tetragonal GaInN2 in I-42d, Si replacing Ga / a hydrogen-like model (on r²SCAN's band mass) (remark: a hydrogen-like estimate) / HSE06 trap depth of the deepest defect level, relative to the nearest band edge: 0.01 eV / ionisation energy of the Si donor (E_CBM − E_D) from HSE06: 0.01 eV
monoclinic Y2Ba2O5 in C2/m, W replacing Y / the study of a defect in HSE06 (with r²SCAN's lattice and size correction) / HSE06 trap depth of the deepest defect level, relative to the nearest band edge: 1.89 eV
cubic AlIn7Sb8 in F-43m, Zn interstitial / the study of a defect in HSE06 (with r²SCAN+rVV10's lattice and size correction) / HSE06 trap depth of the deepest defect level, relative to the nearest band edge: 0.20 eV